cubic Laves phase TaCo₂ was studied in vdW-DF-cx, where its Co spin moment equals 0.32 μB.